First-principles data

We ran transition-state theory on HSE06-D3(BJ)//r²SCAN+rVV10 on the reaction O-H* + BCl3 → O-BCl2* + HCl (first ligand exchange) on hydroxylated m-ZrO$_{2}$(-111) with 4.5 bridging OH groups per nm² (A = 1.33 nm² per surface cell) (remark: r2SCAN+rVV10 missed its lab check on barriers) and found that its log10 of the rate constant of crossing the barrier in s⁻¹ (from the adsorbed state, 100 °C) is -2.0, its log10 of the rate constant of crossing the barrier in s⁻¹ (from the adsorbed state, 200 °C) is 1.0, its log10 of the rate constant of crossing the barrier in s⁻¹ (from the adsorbed state, 300 °C) is 3.0 and its log10 of the rate constant of crossing the barrier in s⁻¹ (from the adsorbed state, 400 °C) is 4.4. When a Ga atom (bonded to 4 O; 3.89 Å from the defect) at an O vacancy (charge +2; the missing O was bonded to 2 Ga and 1 Zn; nearest metals Ga at 1.9 Å, Ga at 2.0 Å, Zn at 2.2 Å, Zn at 3.1 Å and Ga at 3.2 Å) in non-crystalline Ga-Zn oxide of metal composition Ga:Zn = 1:1 is calculated with LAK on r²SCAN geometries (remark: such values missed their lab check; a learned potential made the glass), the quadrupole coupling C_Q of ⁷¹Ga is 12.3 MHz. We ran r²SCAN+rVV10 on one NH3 molecule in amorphous SiO2 of low density (at one cell's bottleneck, centred 2.79 Å from the nearest atom of the undisturbed glass, closest contact H to O 2.28 Å, at the transition state) (remark: the glass is a bond-switching model; what the saddle joins is unconfirmed; the top is approximate, as no saddle converged) and found that its harmonic wavenumber of the guest with the glass held still (highest mode) is 3590 cm-1, its harmonic wavenumber of the guest with the glass held still (2nd highest mode) is 3590 cm-1, its harmonic wavenumber of the guest with the glass held still (3rd highest mode) is 3460 cm-1, its harmonic wavenumber of the guest with the glass held still (4th highest mode) is 1650 cm-1, its harmonic wavenumber of the guest with the glass held still (5th highest mode) is 1640 cm-1 and its harmonic wavenumber of the guest with the glass held still (6th highest mode) is 1050 cm-1. When a bilayer of WSSe (S-W-Se from the bottom) on MoSSe (Se-Mo-S from the bottom) with its upper layer shifted 5/12 of the cell's long diagonal from AbA AcA stacking (sites lettered from the bottom, anions in capitals, strained to a common lattice, AbA BaB is at 1/3) is calculated with r²SCAN+rVV10 (remark: not checked against measurements), the energy relative to AbA BaB stacking is 8.94 meV per unit cell, the interlayer spacing between the facing atomic planes is 3.158 Å and the electrostatic potential step (vacuum above minus below) is 8.2 mV. When atomic F on bare m-HfO$_{2}$ (001) (surface concentration 0.95E14 cm-2) is calculated with ωB97M-V//r²SCAN+rVV10 (remark: not checked against measurements; the surface is metastable, as it has a lower form; a bond of the surface opens), the adsorption energy (negative if bound) is -3.61 eV and the adsorption energy (against half a free F2 molecule) is -2.79 eV. When the reaction Si-O + HF → Si-F + H-O of one molecule with one Si-O bond in borosilicate glass (BSG) with 4 B atoms per 15 Si atoms (Si$_{30}$B$_{8}$O$_{72}$ cell) (for one representative 1.61 Å Si–O bond, attacked Si coordinated by 4 O, leaving O by 2 Si, Si–O–Si angle 148°) is calculated with r²SCAN on r²SCAN+rVV10 geometries (remark: barely checked against measurements; the glass is a bond-switching model; probably about 0.2 eV too low, to judge by coupled cluster on molecules), the transition-state energy (relative to the free gas and the empty glass) is 1.09 eV and the activation barrier (from the molecule's lowest state beside the bond) is 1.41 eV. We ran r²SCAN+rVV10 on a vacuum-separated Hf$_{0.5}$Zr$_{0.5}$O$_{2}$ (100) slab containing 2 cation planes and constructed from the non-centrosymmetric orthorhombic structure (space group Pca2_1) (c as the polar axis, Hf and Zr alternating plane by plane, 2 O removed from each face of the 26 Å² slab cell with 2 F added for each one) (remark: not checked against measurements) and found that its mean bond length of F bound to 1 cation (at the polarization's positive face) is 1.90 Å, its mean Bader charge of F bound to 1 cation (at the polarization's positive face) is -0.67 e, its mean bond length of F bound to 2 cations (at the polarization's positive face) is 2.09 Å, its mean Bader charge of F bound to 2 cations (at the polarization's positive face) is -0.73 e, its mean bond length of O bound to 3 cations (at the polarization's positive face) is 2.11 Å and its mean Bader charge of O bound to 3 cations (at the polarization's positive face) is -1.32 e. We ran CCSD(T)//ωB97X-D3(BJ) on the gas-phase electron-impact dissociative ionization Al(O$_{2}$CH) + e⁻ → O$_{2}$CH⁺ (rearranged) + Al + 2e⁻ (remark: not checked against measurements) and found that its thermochemical threshold energy at 0 K is 12.93 eV.